Calculated properties

DFT (r2SCAN) run on FeB-type LaCu finished: ρ_calc = 6.84 g/cm3, formation energy ΔEcp relative to the most competing phases = -9 meV per atom, E_coh = 4.08 eV/atom, DOS(EF) = 0.57 per eV per atom
vdW-DF-cx run on Li2PdCl6 (space group No. 148) finished: ρ_calc = 2.91 g/cm3
DFT (r2SCAN) run on Ca2Pd3Ga (space group R-3m) finished: atomic volume = 18.7 Å³ per atom
DFT (r2SCAN) run on ZrCoAs (space group No. 62) (remark: the magnetic order is undecided) finished: magnetic moment per atom = 0.00 μB/atom